## ordered Sc0.5Al0.5BN2 (R3m), lattice fixed to that of GaAlB2N4
DFT-PBEsol results
remark: without LO-TO splitting
highest zone-center phonon frequency: 1217 cm⁻¹

## V3Ti2HfN6 (C2/m), [001] axis strained uniaxially by -1%
DFT-r2SCAN results
lattice constant a: 9.818 Å
lattice constant b: 3.008 Å
lattice constant c: 8.404 Å
density: 7.515 g/cm³
mean distance to the nearest neighbour: 2.051 Å
shortest distance from Ti to its first shell of neighbours: 2.051 Å

## ordered In0.5Al0.25Ga0.25As (Pm)
DFT-HSE06 results
theoretical smallest direct gap: 0.770 eV

## GaBN2 (Aem2)
r2SCAN+rVV10 results
remark: doubtful
hole mass (harmonic mean over directions): 1.182 m_e